crystal & space group & theory & result \\
\hline
BaCuHgF$_6$ (barium copper mercury fluoride) & C2 & r2SCAN+U & d$_{NN}$(Cu–F) 1.89 Å; d$_{NN}$(Hg–F) 2.19 Å; d$_{NN}$(Ba–F) 2.57 Å \\
Co$_3$Be$_2$Si (cobalt beryllium silicide) & P$\bar{3}$m1 & DFT-r2SCAN & d$_{NN}$(Co–Be) 2.23 Å; d$_{NN}$(Co–Si) 2.28 Å \\
LaRuGa4 & Cmcm & DFT-r2SCAN & d$_{NN}$(Ru–Ga) 2.45 Å; minimum Ga–Ga interatomic distance 2.59 Å; d$_{NN}$(La–Ga) 3.09 Å \\
K7Au5O2 & Immm & DFT-r2SCAN & d$_{NN}$(Au–O) 2.01 Å; d$_{NN}$(K–O) 2.54 Å; d$_{NN}$(K–Au) 3.26 Å; minimum Au–Au interatomic distance 3.36 Å \\
C15H14O2 & P-1 & r2SCAN+rVV10 & d$_{NN}$(H–O) 1.00 Å; d$_{NN}$(C–H) 1.08 Å; d$_{NN}$(C–O) 1.25 Å; minimum C–C interatomic distance 1.38 Å \\
Cs$_8$Au$_5$H (cesium gold hydride) & I$\bar{4}$ & DFT-r2SCAN & d$_{NN}$(Cs–H) 3.38 Å; d$_{NN}$(Cs–Au) 3.56 Å \\
RbNaZrCl$_6$ (rubidium sodium zirconium chloride) & P$\bar{3}$1c & r2SCAN+rVV10 & d$_{NN}$(Zr–Cl) 2.48 Å; d$_{NN}$(Na–Cl) 2.76 Å; d$_{NN}$(Rb–Cl) 3.23 Å \\
Ra$_3$CoO$_5$ (radium cobalt oxide) & I4/mcm & r2SCAN+U & d$_{NN}$(Co–O) 1.80 Å; d$_{NN}$(Ra–O) 2.74 Å \\
NaTlCl4 & I41/a & r2SCAN+rVV10 & d$_{NN}$(Tl–Cl) 2.47 Å; d$_{NN}$(Na–Cl) 2.84 Å \\
Cs$_3$RbAu$_6$S$_5$ (cesium rubidium gold sulfide) & P31m & r2SCAN+rVV10 & d$_{NN}$(Au–S) 2.31 Å; d$_{NN}$(Rb–S) 3.41 Å; d$_{NN}$(Cs–S) 3.48 Å \\
Y2CoNi3 & R-3m & DFT-r2SCAN & d$_{NN}$(Co–Ni) 2.52 Å; d$_{NN}$(Y–Ni) 2.95 Å \\
Ag$_2$Mo$_2$O$_{11}$Se$_2$ & C2/c & DFT-r2SCAN & d$_{NN}$(Se–O) 1.69 Å; d$_{NN}$(Mo–O) 1.71 Å; d$_{NN}$(Ag–O) 2.38 Å \\
Ca$_{2}$S$_{6}$Tl$_{2}$U & C2/m & r2SCAN+rVV10 & d$_{NN}$(U–S) 2.56 Å; d$_{NN}$(Ca–S) 2.81 Å; d$_{NN}$(Tl–S) 3.12 Å \\
Rb$_3$Nb$_2$Br$_9$ (rubidium niobium bromide) & P6$_3$/mmc & r2SCAN+rVV10 & d$_{NN}$(Nb–Br) 2.60 Å; d$_{NN}$(Rb–Br) 3.57 Å \\
YSc$_3$Se$_4$ (yttrium scandium selenide) & Cmmm & DFT-r2SCAN & d$_{NN}$(Sc–Se) 2.71 Å; d$_{NN}$(Y–Se) 2.83 Å \\
intermetallic Sc$_6$Rh$_5$In & Immm & DFT-r2SCAN & d$_{NN}$(Sc–Rh) 2.77 Å; d$_{NN}$(Sc–In) 2.89 Å \\
LiEu$_2$AlC$_4$N$_8$ & C2/c & DFT-r2SCAN & d$_{NN}$(C–N) 1.20 Å; d$_{NN}$(Al–N) 1.85 Å; d$_{NN}$(Li–N) 2.05 Å; d$_{NN}$(Eu–N) 2.50 Å \\
CaCuO$_2$ (calcium copper oxide) & Cmmm & r2SCAN+U & d$_{NN}$(Cu–O) 1.87 Å; d$_{NN}$(Ca–O) 2.32 Å \\
intermetallic SrAu$_4$In$_5$ & C2/m & DFT-r2SCAN & d$_{NN}$(Au–In) 2.71 Å; d$_{NN}$(Sr–Au) 3.23 Å \\
V$_3$CSb & Cmcm & DFT-r2SCAN & d$_{NN}$(V–C) 2.01 Å; d$_{NN}$(V–Sb) 2.75 Å \\
Y$_2$Tl$_3$SbS$_6$ & C2/m & r2SCAN+rVV10 & d$_{NN}$(Y–S) 2.74 Å; d$_{NN}$(Sb–S) 2.75 Å; d$_{NN}$(Tl–S) 3.19 Å \\
Cs2CrTiS4 & Fddd & r2SCAN+rVV10 & d$_{NN}$(Ti–S) 2.28 Å; d$_{NN}$(Cr–S) 2.33 Å; d$_{NN}$(Cs–S) 3.64 Å \\
K$_4$La$_3$ScS$_8$ (potassium lanthanum scandium sulfide) & R$\bar{3}$m & r2SCAN+rVV10 & d$_{NN}$(Sc–S) 2.69 Å; d$_{NN}$(La–S) 2.87 Å; d$_{NN}$(K–S) 3.17 Å \\
Li3Mn3RhS8 & R-3m & DFT-r2SCAN & d$_{NN}$(Rh–S) 2.38 Å; d$_{NN}$(Mn–S) 2.42 Å; d$_{NN}$(Li–S) 2.61 Å \\
Ba$_2$BiI (barium bismuth iodide) & R$\bar{3}$m & r2SCAN+rVV10 & d$_{NN}$(Ba–Bi) 3.46 Å; d$_{NN}$(Ba–I) 3.72 Å \\
intermetallic Gd$_{11}$Ni$_4$In$_9$ & Cmmm & DFT-r2SCAN & d$_{NN}$(Gd–Ni) 2.77 Å; d$_{NN}$(Ni–In) 2.93 Å; d$_{NN}$(Gd–In) 3.16 Å \\
intermetallic TaV$_5$Cr$_6$ & Cmmm & DFT-r2SCAN & d$_{NN}$(V–Cr) 2.53 Å; d$_{NN}$(Ta–Cr) 2.61 Å \\
Li$_5$MnCl$_8$ (lithium manganese chloride) & Cmmm & r2SCAN+U & d$_{NN}$(Mn–Cl) 2.33 Å; d$_{NN}$(Li–Cl) 2.48 Å \\
La4AuBr5 & C2/m & r2SCAN+rVV10 & d$_{NN}$(La–Au) 2.94 Å; d$_{NN}$(La–Br) 3.05 Å \\
V14Al & P42/mnm & DFT-r2SCAN & minimum V–V interatomic distance 2.33 Å; d$_{NN}$(V–Al) 2.55 Å \\
Sr$_2$Ir$_4$SnGe$_3$ (strontium iridium tin germanide) & P$\bar{4}$m2 & DFT-r2SCAN & d$_{NN}$(Ir–Ge) 2.51 Å; d$_{NN}$(Ir–Sn) 2.60 Å; d$_{NN}$(Sr–Ir) 3.30 Å \\
In$_2$MgBr$_3$Cl & Immm & r2SCAN+rVV10 & d$_{NN}$(Mg–Cl) 2.43 Å; d$_{NN}$(Mg–Br) 2.60 Å; d$_{NN}$(In–Br) 3.19 Å \\